Computed values

Compound	Symmetry	System	Theory	Result
Br2 Cl4 Rb2 Ru1(100) surface	I4/mmm	3.6 Å slab	hybrid DFT (HSE06)	net magnetic moment 0.22 μB/atom
B2 Ca1 Pt6(10-11) surface	P6/mmm	3.6 Å slab	DFT (r2SCAN)	work function 4.89 eV
ordered SrS0.2Se0.8	I4/mmm	neutral Se vacancy (site 1 of 2), 30 atoms/cell	DFT (r2SCAN)	mean outward shift of the defect site's first shell of neighbours -0.021 Å; largest shift of a host atom 0.044 Å
Al1 Fe2 Zn1	I4/mmm	Zn-site Sn, sublattice concentration 1/9	DFT (PBEsol)	lattice constant a 3.650 Å; lattice constant c 7.397 Å; mean distance from the doped site to its 12 nearest neighbours 2.656 Å; change in volume per atom 1.694 %